Simulation summary

crystal, symmetry, system, functional, remark, result
Ir2As2TeSe, "P21, No. 4", -, PBEsol, -, bulk modulus 165 GPa
Co2RhNi3Cd6 intermetallic, "Immm, No. 71", -, SevenNet-l3i5 (machine-learned potential), without LO-TO splitting, highest zone-center phonon 201 cm⁻¹
MgAs2S6, C2/m, -, MACE-MPA-0 (machine-learned potential), -, shear modulus (Hill average) 10.63 GPa; Young's modulus (Hill average) 26.24 GPa; Poisson's ratio (Hill average) 0.234; longitudinal speed of sound in a polycrystal 3.250 km/s; transverse speed of sound in a polycrystal 1.915 km/s; elastic Debye temperature 221.1 K
Na2AuF, R-3m, -, r2SCAN-L, -, volume 16.3 Å³ per atom
Zr2CO, R3m, -, PET-OMAD-S (machine-learned potential), without LO-TO splitting, highest zone-center phonon 645 cm⁻¹
mercury zinc telluride (HgZnTe2), "P-4m2, No. 115", ε_biax = -1.5% in the (001) plane, PBEsol, -, lowest optical phonon at the zone centre (negative if imaginary) 30.45 cm⁻¹; mean lattice thermal conductivity at 300 K 2.230 W/(m K); lattice thermal conductivity across the c axis at 300 K 2.420 W/(m K); lattice thermal conductivity along the c axis at 300 K 1.851 W/(m K); mean lattice thermal conductivity at 300 K with a single isotope of each element 2.249 W/(m K)
magnesium sulphide, "P42/mnm, No. 136", -, v2-sregTM, -, theoretical band gap 3.69 eV
Y2PdAl6 intermetallic, "P-3m1, No. 164", -, r²SCAN, -, lattice constant a 5.790 Å; lattice constant c 5.878 Å; density 4.341 g/cm³; mean distance to the nearest neighbour 2.682 Å